DFT results

* Mg9Se8I2 (P-3m1, No. 164): r2SCAN+rVV10 calculated minimum vertical gap of the isolated monolayer minus its band gap 0.05 eV, IP of the freestanding monolayer 6.10 eV, vacuum level difference across the freestanding monolayer 0.00 eV, calculated band gap increase from bulk to freestanding monolayer 0.04 eV, areal magnetization of an isolated monolayer 0 μB per nm²
* LaSeCl (Pnma, No. 62): r2SCAN+rVV10 density 5.59 g/cm³, cohesive energy (E_coh) 5.36 eV/atom